Simulation summary

[GGA-PBEsol] α-cristobalite SiO2(101) with 4.9 single silanols per nm², band of the torsion of OH bonded to Hf (one mode per cell) at the reacting site before the step Hf-O-H* + TiCl4 → Hf-O-TiCl3* + HCl (earlier: HfCl4 binds at O-H and loses Cl as HCl, then H2O replaces the grafted group's Cl with OH, releasing HCl (three times)), 1.6 nm² cell (remark: not checked against measurements; less sure, as it couples to atoms that were held): infrared intensity (per cell, field normal to the surface) = 13 km/mol
[rev-vdW-DF2] hydrogen-covered 2×1 silicon (001) surface, band of the twist of BH2 bonded to Ge and Si (mixed with the Ge-B stretch of BH2 bonded to Ge and Si; one mode per cell) at the reacting site after the step BH3(g) + H* → BH2* + H2(g) (at a surface Ge atom next to Si), A_cell = 2.4 nm² (remark: not checked against measurements; the product may have lower forms): infrared intensity (per cell, field normal to the surface) = 0.0 km/mol
[r2SCAN+rVV10] β-Si3N4(0001) surface terminated with 6.0 OH and 6.0 NH per nm², band of the rock of CH3 bonded to Si (the highest in wavenumber of 3 such; 3 modes per cell) at the reacting site after the step O-H* + SiMe3(NMe2) → O-SiMe3* + HNMe2, A_cell = 1.5 nm² (remark: not checked against measurements; the product may have lower forms): infrared intensity (per cell, field normal to the surface) = 59 km/mol